* rutile GeO2 (P42/mnm), Ir on Ge's site, charge 0, spin 1/2, about D2h symmetry, nucleus: Ge with 6 O at 1.86 to 1.91 Å, 3.46 Å from the atom with the most spin, mean of 4 alike: DD-PBE0 on HSE06 geometries C_Q(⁷³Ge) 17.6 MHz, spin-up minus spin-down electron count in the atom's Voronoi cell -0.001 electrons